HSEsol gives a freestanding sheet of ordered W0.5Mo0.5S2 an electron affinity of 4.11 eV. DFT-PBEsol predicts that a freestanding sheet of ordered ZrS0.5Se1.5 has an electron affinity of 5.26 eV.